Simulation summary

1. cleavage of the Ti–O bond by aqueous OH⁻ in the TiF$_3$-OTi(OH)$_3$ cluster model of TiO$_2$, 3 further explicit waters, etchant at 1 mol/L, hydrolysis: r2SCAN-D4/SMD//B3LYP-D4 (remark: this method missed its lab check; includes the metal's uptake of water; the metal may hold too few waters; forms with a further bridge, which can be much lower, were left out) Gibbs energy of the reactant complex relative to the separated reactants (25 °C) -89.3 kJ/mol, Gibbs energy of the product complex relative to the separated reactants (25 °C) -69.1 kJ/mol
2. the aqueous cleavage of the Si-N bond of Si(NHSiH3)2(OH)-NHSiH3 (a cluster model of silicon nitride) by H3PO4 with H3O⁺, 3 further explicit waters, etchant at 1 mol/L, its parts already together, associative path: LC-ωPBE-D3(BJ)/SMD//B3LYP-D4 (remark: this method missed its lab check) Gibbs energy of the reactant complex relative to the separated reactants (25 °C) 14.1 kJ/mol, Gibbs energy of the first transition state relative to the separated reactants (Si-O forms, 25 °C) 39.2 kJ/mol, Gibbs energy of the first intermediate relative to the separated reactants (adduct, 25 °C) 14.8 kJ/mol, Gibbs energy of the second intermediate relative to the separated reactants (adduct, 25 °C) -7.4 kJ/mol, Gibbs energy of the second transition state relative to the separated reactants (H transfer, 25 °C) 0.8 kJ/mol, Gibbs energy of the third intermediate relative to the separated reactants (adduct, 25 °C) -8.3 kJ/mol
3. NH$_3$-promoted Si–C hydrolysis in water of Si(OH)$_2$F-CH$_3$ (a cluster model of low-k organosilicate glass), 3 further explicit waters, etchant at 1 mol/L, associative path: r2SCAN-D4/SMD//B3LYP-D4 (remark: this method missed its lab check) Gibbs energy of the reactant complex relative to the separated reactants (25 °C) 4.3 kJ/mol, Gibbs energy of the first transition state relative to the separated reactants (Si-O forms and H transfer, 25 °C) 42.3 kJ/mol, Gibbs energy of the intermediate relative to the separated reactants (adduct, 25 °C) 27.6 kJ/mol, Gibbs energy of the second transition state relative to the separated reactants (Si-C breaks and H transfer, 25 °C) 136.5 kJ/mol, Gibbs energy of the product complex relative to the separated reactants (25 °C) -89.1 kJ/mol
4. aqueous NH$_3$-assisted H$_2$O$_2$ oxidation of the Si-H bond of SiH(GeH$_3$)$_2$-H, a cluster model for SiGe, 3 further explicit waters, etchant at 1 mol/L, its parts already together, multistep oxidation: ωB97M-V/SMD//B3LYP-D4 (remark: this method missed its lab check) Gibbs energy of the reactant complex relative to the separated reactants (25 °C) 27.3 kJ/mol, Gibbs energy of the first transition state relative to the separated reactants (Si-O forms and H transfer, 25 °C) 59.3 kJ/mol, Gibbs energy of the intermediate relative to the separated reactants (adduct, 25 °C) 50.6 kJ/mol, Gibbs energy of the second transition state relative to the separated reactants (H-O forms, Si-H breaks and O-O breaks, 25 °C) 118.0 kJ/mol, Gibbs energy of the product complex relative to the separated reactants (25 °C) -383.4 kJ/mol
5. combined attack of HF(aq) and H$_3$O⁺(aq) that cleaves the Si–N bond in silicon nitride modeled as the cluster SiH(OH)$_2$-NHSiH$_3$, 3 further explicit waters, etchant at 1 mol/L, its parts already together, associative path: LC-ωPBE-D3(BJ)/SMD//B3LYP-D4 (remark: this method missed its lab check) Gibbs energy of the reactant complex relative to the separated reactants (25 °C) 14.8 kJ/mol
6. the aqueous oxidation of the Ge-Ge bond of Ge(OH)2F-GeH3 (a cluster model of germanium) by peracetic acid, 3 further explicit waters, etchant at 1 mol/L, multistep oxidation: PBE0-D3(BJ)/SMD//B3LYP-D4 (remark: this method missed its lab check) Gibbs energy of the reactant complex relative to the separated reactants (25 °C) 15.4 kJ/mol, Gibbs energy of the first transition state relative to the separated reactants (Ge-O forms and 2 H transfers, 25 °C) 60.1 kJ/mol, Gibbs energy of the first intermediate relative to the separated reactants (adduct, 25 °C) 35.6 kJ/mol, Gibbs energy of the second transition state relative to the separated reactants (Ge-O forms, 25 °C) 60.0 kJ/mol, Gibbs energy of the second intermediate relative to the separated reactants (adduct, 25 °C) 49.4 kJ/mol, Gibbs energy of the third transition state relative to the separated reactants (Ge-O forms, Ge-Ge breaks and O-O breaks, 25 °C) 95.0 kJ/mol
7. Si–N bond cleavage by aqueous OH⁻ in the silicon nitride cluster model Si(NH$_2$)$_3$-NH$_2$, no further explicit waters, etchant at 1 mol/L, associative path: ωB97M-V/C-PCM//B3LYP-D4 (remark: this method missed its lab check; with so few waters the separated reactants lie too high, so the etchant seems too reactive) Gibbs energy of the reactant complex relative to the separated reactants (25 °C) 8.7 kJ/mol, Gibbs energy of the first transition state relative to the separated reactants (Si-O forms, 25 °C) 37.6 kJ/mol, Gibbs energy of the intermediate relative to the separated reactants (adduct, 25 °C) -3.2 kJ/mol, Gibbs energy of the second transition state relative to the separated reactants (Si-N breaks and H transfer, 25 °C) 47.0 kJ/mol, Gibbs energy of the product complex relative to the separated reactants (25 °C) -63.4 kJ/mol
8. aqueous oxidation of the Si-Si bond of SiH(NH2)2-SiH3 (a cluster model of silicon-rich nitride) by HO2⁻, 3 further explicit waters, etchant at 1 mol/L, multistep oxidation: r2SCAN-D4/SMD//B3LYP-D4 (remark: this method missed its lab check) Gibbs energy of the reactant complex relative to the separated reactants (25 °C) 10.1 kJ/mol, Gibbs energy of the first transition state relative to the separated reactants (Si-O forms, 25 °C) 23.4 kJ/mol, Gibbs energy of the intermediate relative to the separated reactants (adduct, 25 °C) -2.2 kJ/mol, Gibbs energy of the second transition state relative to the separated reactants (Si-O forms, Si-Si breaks and O-O breaks, 25 °C) -8.1 kJ/mol, Gibbs energy of the product complex relative to the separated reactants (25 °C) -556.1 kJ/mol
9. aqueous W-O scission with NH$_3$ as the etching species (WO$_2$(OH)-OWO$_2$OH cluster for WO$_3$), 3 further explicit waters, etchant at 1 mol/L, a path on which the metal first binds the new group: ωB97M-V/SMD//B3LYP-D4 (remark: this method missed its lab check; includes the metal's uptake of water; the metal may hold too few waters; forms with a further bridge, which can be much lower, were left out) Gibbs energy of the reactant complex relative to the separated reactants (25 °C) -69.5 kJ/mol, Gibbs energy of the first transition state relative to the separated reactants (W-N forms, 25 °C) -15.9 kJ/mol, Gibbs energy of the intermediate relative to the separated reactants (with the bond whole and a new group other than water on the metal, 25 °C) -57.5 kJ/mol, Gibbs energy of the second transition state relative to the separated reactants (W-O breaks, 25 °C) -21.1 kJ/mol, Gibbs energy of the product complex relative to the separated reactants (25 °C) -33.9 kJ/mol
10. the aqueous cleavage of the Al-N bond of AlCl2(H2O)-NH2 (a cluster model of AlN) by OH⁻, 3 further explicit waters, etchant at 1 mol/L, hydrolysis: ωB97M-V/C-PCM//B3LYP-D4 (remark: this method missed its lab check; includes the metal's uptake of water; the metal may hold too few waters) Gibbs energy of the reactant complex relative to the separated reactants (25 °C) -73.9 kJ/mol, Gibbs energy of the transition state relative to the separated reactants (Al-N breaks, 25 °C) -44.7 kJ/mol, Gibbs energy of the product complex relative to the separated reactants (25 °C) -80.8 kJ/mol
11. the aqueous cleavage of the In-As bond of In(OH)2(H2O)-AsH2 (a cluster model of InAs) by acid hydrolysis with H3O⁺, no further explicit waters, etchant at 1 mol/L, hydrolysis: r2SCAN-D4/SMD//B3LYP-D4 (remark: this method missed its lab check; includes the metal's uptake of water; the metal may hold too few waters; with so few waters the separated reactants lie too high, so the etchant seems too reactive) Gibbs energy of the reactant complex relative to the separated reactants (25 °C) -99.6 kJ/mol, Gibbs energy of the first transition state relative to the separated reactants (2 H transfers, 25 °C) 9.3 kJ/mol, Gibbs energy of the intermediate relative to the separated reactants (with the bond whole and no new group other than water on the metal, 25 °C) -46.2 kJ/mol, Gibbs energy of the second transition state relative to the separated reactants (In-As breaks, 25 °C) -5.2 kJ/mol, Gibbs energy of the product complex relative to the separated reactants (25 °C) -9.9 kJ/mol
12. Si–As bond breaking in the As-doped Si model cluster SiF$_3$–AsH$_2$ by OH⁻ in water, 3 further explicit waters, etchant at 1 mol/L, associative path: DLPNO-CCSD(T)/CBS//B3LYP-D4 plus ωB97M-V/SMD solvation (remark: this method missed its lab check) Gibbs energy of the reactant complex relative to the separated reactants (25 °C) 36.7 kJ/mol, Gibbs energy of the first intermediate relative to the separated reactants (adduct, 25 °C) -61.8 kJ/mol, Gibbs energy of the second transition state relative to the separated reactants (Si-As breaks, 25 °C) -21.5 kJ/mol, Gibbs energy of the second intermediate relative to the separated reactants (with the bond broken and a new group on the center, 25 °C) -35.5 kJ/mol, Gibbs energy of the third intermediate relative to the separated reactants (with the bond broken and a new group on the center, 25 °C) -19.8 kJ/mol, Gibbs energy of the product complex relative to the separated reactants (25 °C) -144.5 kJ/mol
13. Hf-N cleavage by aqueous HF$_2$⁻ etchant on surface-oxidized Hf nitride (surface cluster model HfF$_3$-NH$_2$), 3 further explicit waters, etchant at 1 mol/L, a path on which the metal first binds the new group: LC-ωPBE-D3(BJ)/SMD//B3LYP-D4 (remark: this method missed its lab check; includes the metal's uptake of water; the metal may hold too few waters) Gibbs energy of the reactant complex relative to the separated reactants (25 °C) -151.6 kJ/mol, Gibbs energy of the first transition state relative to the separated reactants (Hf-F forms and H transfer, 25 °C) -119.9 kJ/mol, Gibbs energy of the first intermediate relative to the separated reactants (with the bond whole and a new group other than water on the metal, 25 °C) -188.4 kJ/mol, Gibbs energy of the second transition state relative to the separated reactants (Hf-F forms, 25 °C) -159.4 kJ/mol, Gibbs energy of the second intermediate relative to the separated reactants (with the bond whole and a new group other than water on the metal, 25 °C) -221.7 kJ/mol, Gibbs energy of the third transition state relative to the separated reactants (Hf-N breaks, 25 °C) -171.3 kJ/mol
14. aqueous Si-O scission with HF as the etching species (Si(OH)$_3$-OSi(OH)$_3$ cluster for SiO$_2$), 2 further explicit waters, etchant at 1 mol/L, associative path: PBE0-D3(BJ)/SMD//B3LYP-D4 (remark: this method missed its lab check) Gibbs energy of the reactant complex relative to the separated reactants (25 °C) 4.9 kJ/mol, Gibbs energy of the first transition state relative to the separated reactants (Si-F forms and H transfer, 25 °C) 57.2 kJ/mol, Gibbs energy of the first intermediate relative to the separated reactants (adduct, 25 °C) 39.6 kJ/mol, Gibbs energy of the second intermediate relative to the separated reactants (adduct, 25 °C) 38.9 kJ/mol, Gibbs energy of the third transition state relative to the separated reactants (Si-O breaks, 25 °C) 40.6 kJ/mol, Gibbs energy of the product complex relative to the separated reactants (25 °C) 5.1 kJ/mol
15. the aqueous oxidation of the Si-C bond of Si(OH)F2-CH2SiH3 (a cluster model of SiC or SiCO) by H2O2 with F⁻, 3 further explicit waters, etchant at 1 mol/L, its parts already together, multistep oxidation: LC-ωPBE-D3(BJ)/SMD//B3LYP-D4 (remark: this method missed its lab check) Gibbs energy of the reactant complex relative to the separated reactants (25 °C) 11.4 kJ/mol, Gibbs energy of the first transition state relative to the separated reactants (Si-F forms, 25 °C) 28.7 kJ/mol, Gibbs energy of the first intermediate relative to the separated reactants (adduct, 25 °C) 2.6 kJ/mol, Gibbs energy of the second transition state relative to the separated reactants (Si-O forms and 3 H transfers, 25 °C) 69.3 kJ/mol, Gibbs energy of the second intermediate relative to the separated reactants (adduct, 25 °C) 43.5 kJ/mol, Gibbs energy of the third transition state relative to the separated reactants (C-O forms, Si-C breaks, O-O breaks and H transfer, 25 °C) 147.3 kJ/mol
16. H$_2$SO$_4$-mediated Si–O bond hydrolysis in Si(OSiH$_3$)$_3$–OH (SiO$_2$ cluster model) in water, 3 further explicit waters, etchant at 1 mol/L, its parts already together, associative path: PBE0-D3(BJ)/SMD//B3LYP-D4 (remark: this method missed its lab check) Gibbs energy of the reactant complex relative to the separated reactants (25 °C) 19.6 kJ/mol, Gibbs energy of the first transition state relative to the separated reactants (Si-O forms and H transfer, 25 °C) 78.8 kJ/mol, Gibbs energy of the intermediate relative to the separated reactants (adduct, 25 °C) 73.2 kJ/mol, Gibbs energy of the second transition state relative to the separated reactants (Si-O breaks and H transfer, 25 °C) 80.1 kJ/mol, Gibbs energy of the product complex relative to the separated reactants (25 °C) 16.5 kJ/mol